We ran HISS on MgZnTe2 (P-4m2) and found that its volume is 30.9 Å³ per atom. We ran HSE06 hybrid DFT on tetragonal LiTi2 (#139) (on the lattice of Ti2Ag) and found that its density of states within about 0.2 eV of the Fermi energy is 0.459 states/eV per atom and its average Fermi velocity is 4.508 10⁵ m/s. When cubic Ba2GaO6Ta (#225) is calculated with GW (G0W0 from HSE06), the theoretical electronic band gap is 6.01 eV. When MgRh3B (P63/mmc) is calculated with HSE06 hybrid DFT (remark: doubtful: it includes the strain energy of another functional's geometry), the enthalpy of formation is -0.52 eV/atom. We ran BLYP on YHfPtPd (F-43m) and found that its volume is 20.5 Å³ per atom. When ZrAuCl6 (P-1) (-3% biaxial strain in the (010) plane) is calculated with vdW-DF3-opt2, the volume is 24.1 Å³ per atom. When trigonal Ga2Ge2La (#164) is calculated with DFT (PBEsol), the resistivity ρ at 300 K is 36.9 μΩ·cm. We ran HSE06+D3(BJ) on W3MoS7O (Pm) and found that its enthalpy of formation is -1.09 eV/atom.